DFT-PBEsol gives CaF2-type Ga2Pt (under biaxial strain of +2% in the (110) plane, other dimensions fixed) an average nearest-neighbor distance ⟨d_NN⟩ of 2.594 Å, a shortest Pt–neighbor distance in the first coordination shell of 2.594 Å and a maximum first-shell bond length around platinum of 2.604 Å.

DFT-PBEsol predicts that cubic InAu2Zr (space group No. 225) (in the unit cell of ZrCu2In) has an average nearest-neighbor distance ⟨d_NN⟩ of 2.748 Å and a ⟨d_NN⟩ (Au site, 8-fold coordination) of 2.748 Å.

DFT-PBEsol predicts that AuCu3-type YIn3 (space group Pm-3m) (+1% biaxial strain in the (001) plane, other dimensions held) has an average nearest-neighbor distance ⟨d_NN⟩ of 3.244 Å, a shortest Y–neighbor distance in the first coordination shell of 3.244 Å and a maximum first-shell bond length around yttrium of 3.261 Å.

DFT (r2SCAN) gives tetragonal HgNa2I4 (space group No. 111) (in the unit cell of Ag2HgI4) an average nearest-neighbor distance ⟨d_NN⟩ of 2.851 Å and a ⟨d_NN⟩ (Na site, 4-fold coordination) of 2.936 Å.

PBE+D3(BJ) gives rhombohedral CdCl2 (space group No. 166) (ε = +2.4% along [11-20], all other strain components zero) an average nearest-neighbor distance ⟨d_NN⟩ of 2.647 Å, a shortest Cd–neighbor distance in the first coordination shell of 2.647 Å and a maximum first-shell bond length around cadmium of 2.676 Å.

DFT-PBEsol predicts that cubic Rb3Sb (space group No. 225) (in the unit cell of K3Sb) (remark: doubtful) has an average nearest-neighbor distance ⟨d_NN⟩ of 3.636 Å and a ⟨d_NN⟩ (Rb site, 8-fold coordination) of 3.636 Å.

DFT-PBEsol predicts that InGaN2 (space group R-3m) (+3% uniaxial strain along [0001], other dimensions held) has an average nearest-neighbor distance ⟨d_NN⟩ of 2.208 Å, a shortest In–neighbor distance in the first coordination shell of 2.318 Å and a maximum first-shell bond length around indium of 2.318 Å.

DFT-PBEsol predicts that tetragonal ordered Ga0.75Al0.25P (space group No. 121) (in the unit cell of Ga3AlAs4) has an average nearest-neighbor distance ⟨d_NN⟩ of 2.454 Å and a ⟨d_NN⟩ (P site, 4-fold coordination) of 2.455 Å.